Computed values

gaseous PbCl, name: lead monochloride by binary-encounter-Bethe (BEB) theory on G0W0 levels//ωB97X-D3(BJ) (remark: not checked against measurements; too low, as an outer core shell is left out) -> electron-impact ionization rate coefficient (Maxwellian electrons, kT = 2 eV) 1e-15 m³/s, electron-impact ionization rate coefficient (Maxwellian electrons, kT = 3 eV) 5.1e-15 m³/s, electron-impact ionization rate coefficient (Maxwellian electrons, kT = 5 eV) 2.3e-14 m³/s, electron-impact ionization rate coefficient (Maxwellian electrons, kT = 10 eV) 8.6e-14 m³/s